Computed values

OH adsorbed on low-cristobalite SiO2(101) with a surface Si–CH3 density of 4.9 nm⁻², undissociated, 0.61 molecules/nm² / ωB97M-V//r²SCAN+rVV10 (remark: not checked against measurements; at best metastable, as a reacted form is lower in r2SCAN+rVV10) / adsorption energy E_ads (negative = exothermic): -0.34 eV
HNMe2 adsorbed on bare MgO(100), coverage 0.71 per nm², intact / rev-vdW-DF2//r²SCAN+rVV10 / adsorption energy E_ads (negative = exothermic): -0.72 eV
Ni(CO)4* on NiSi(010) (Ni/Si termination, cell with b < a < c) / rev-vdW-DF2 (remark: this method missed its lab check) / E_ads (negative if bound): -1.56 eV / E_f (vs. Ni(s), CH4(g), H2O(g), H2(g)): 6.59 eV
W(NtBu)2(NMe2)2 adsorbed on amorphous HfO2 with 6.7 OH per nm², undissociated, 0.42 molecules/nm² / rev-vdW-DF2//r²SCAN+rVV10 (remark: not checked against measurements; one small patch, and a learned potential made the glass; at best metastable, as a reacted form is lower in r2SCAN+rVV10) / adsorption energy E_ads (negative = exothermic): -1.16 eV
Sc(acac)3 adsorbed on Al/Sc-terminated Al3Sc(111), acac: acetylacetonate / optB88-vdW//rev-vdW-DF2 (remark: the same calculation in rev-vdW-DF2 missed its lab check) / E_ads (negative if bound): -3.14 eV / E_f (vs. Sc(s), CH4(g), H2O(g), H2(g)): 6.28 eV
SiMe4 adsorbed on hydroxylated α-Al2O3(0001), with 15.3 bridging OH per nm², undissociated, 0.73 molecules/nm² / rev-vdW-DF2//r²SCAN+rVV10 (remark: not checked against measurements) / adsorption energy E_ads (negative = exothermic): -0.39 eV
Hf(NEtMe)4 adsorbed on Si(100)-(2×1), with one Cl on each dimer atom, undissociated, 0.42 molecules/nm² / rev-vdW-DF2//r²SCAN+rVV10 (remark: not checked against measurements; the gap nearly closes, so it's sensitive to the cell and method) / adsorption energy E_ads (negative = exothermic): -0.61 eV
atomic I adsorbed on Mo/Si-terminated tetragonal MoSi2(110) / RPBE//rev-vdW-DF2 (remark: the same calculation in rev-vdW-DF2 missed its lab check) / E_ads (negative if bound): -2.34 eV / reaction energy of formation from gaseous HI and gaseous H2: -1.30 eV
Mo(CO)6/monolayer WSe2, freestanding, undissociated, 0.66 molecules/nm² / HSE06-D3//r²SCAN+rVV10 (remark: not checked against measurements) / adsorption energy E_ads (negative = exothermic): -0.63 eV
aluminum acetylacetonate species Al(acac)(CH3)2 on Rh(111), acac: acetylacetonate / rev-vdW-DF2 (remark: this method missed its lab check; a bond is so stretched that an adsorbate may be little more than its pieces; some starts fell apart, so it may be short-lived) / E_ads (negative if bound): -2.18 eV / E_f (vs. Al(s), CH4(g), H2O(g), H2(g)): 2.49 eV
AlCl3/Ge(110):H, with each top-layer Ge bonded to a single H, undissociated, 0.74 molecules/nm² / ωB97M-V//r²SCAN+rVV10 (remark: not checked against measurements; counts from the monomer, though the vapour can be largely dimers) / adsorption energy E_ads (negative = exothermic): -0.74 eV
N2H4 adsorbed on bare Cu(111), coverage 1.14 per nm², intact / r²SCAN+rVV10 (remark: this method missed its lab check) / adsorption energy E_ads (negative = exothermic): -0.99 eV
EtCOOH adsorbed on bare Cu2O(111), undissociated, 0.81 molecules/nm² / rev-vdW-DF2//r²SCAN+rVV10 / adsorption energy E_ads (negative = exothermic): -1.47 eV
CF4 adsorbed on bare θ-TaN(0001), ending in Ta, undissociated, 1.12 molecules/nm² / vdW-DF2 (remark: the same calculation in r2SCAN+rVV10 missed its lab check; the surface is metastable, as it has a lower form) / adsorption energy E_ads (negative = exothermic): -0.15 eV
GaCl3 adsorbed on hydroxylated wurtzite ZnO(0001) with 5.6 bridging OH per nm², undissociated, 0.92 molecules/nm² / RPBE-D3//r²SCAN+rVV10 (remark: not checked against measurements; partly dissociated, with a bond stretched by over 18%; the slab has an unscreened polarization field; counts from the monomer, though the vapour can be largely dimers; at best metastable, as a reacted form is lower in r2SCAN+rVV10; a bond of the surface opens) / adsorption energy E_ads (negative = exothermic): -2.73 eV
cyclo[C(CH2CH3)(SiH3)CHCHCHCH] adsorbed on Ru/Si-terminated CsCl-type RuSi(110) / RPBE//rev-vdW-DF2 (remark: the same calculation in rev-vdW-DF2 missed its lab check) / E_ads (negative if bound): -0.60 eV / formation energy w.r.t. CH4(g) + SiH4(g) + H2(g): 7.72 eV
SiMe3(NMe2) adsorbed on bare anatase TiO2(101), undissociated, 0.86 molecules/nm² / HSE06-D3//r²SCAN+rVV10 (remark: not checked against measurements) / adsorption energy E_ads (negative = exothermic): -1.37 eV
adsorbed NF3 on bare Ti(0001), undissociated, 0.84 molecules/nm² / r²SCAN+rVV10 (remark: this method missed its lab check; the slab's magnetism is unchecked; the slab's magnetism is probably much exaggerated; at best metastable, as a reacted form is lower in r2SCAN+rVV10) / adsorption energy E_ads (negative = exothermic): -0.30 eV
surface-bound RuF3 on aluminum-terminated RuAl(100) / r²SCAN+rVV10//rev-vdW-DF2 (remark: the same calculation in rev-vdW-DF2 missed its lab check; some starts fell apart, so it may be short-lived) / E_ads (negative if bound): -6.31 eV / ΔEf (vs. Ru(s), HF(g), H2(g)): -2.29 eV
H2 on Co/Si-terminated CoSi2(110) / RPBE//rev-vdW-DF2 (remark: the same calculation in rev-vdW-DF2 missed its lab check) / E_ads (negative if bound): -0.22 eV
Ni(PF3)4 on δ-Ni2Si(100), Ni-terminated, in the b < a < c axis setting / RPBE//rev-vdW-DF2 (remark: the same calculation in rev-vdW-DF2 missed its lab check; some starts fell apart, so it may be short-lived) / E_ads (negative if bound): 0.53 eV / E_f (vs. Ni(s), HF(g), PH3(g), H2(g)): -4.98 eV
SiH2I2/H(1 ML, fcc)/Ru(0001), undissociated, 0.99 molecules/nm² / r²SCAN+rVV10 (remark: not checked against measurements) / adsorption energy E_ads (negative = exothermic): -0.52 eV
Al(C2H5)3 adsorbed on Al/Rh-terminated RhAl(110) / rev-vdW-DF2 (remark: this method missed its lab check) / E_ads (negative if bound): -1.74 eV / ΔEf (vs. Al(s), CH4(g), H2(g)): 2.67 eV
RuCp2 adsorbed on Mo(110), with half a layer of O in threefold hollows (2×1), undissociated, 0.89 molecules/nm² / RPA@PBEsol//r²SCAN+rVV10 (remark: not checked against measurements) / adsorption energy E_ads (negative = exothermic): -0.65 eV